DFT results

## CuAg₄In (P4/mmm)
r2SCAN results
mean Cu Bader volume: 12.5 Å³
mean Ag Bader volume: 17.7 Å³
mean In Bader volume: 19.8 Å³

## La₂Pt₄Ge₃P (P4̄m2)
r2SCAN results
heat of formation: -1.05 eV per atom